DFT results

GGA-PBEsol run on Hf3VCN3 (space group I4mm) (remark: not the ground state) finished: formation energy = -1.48 eV per atom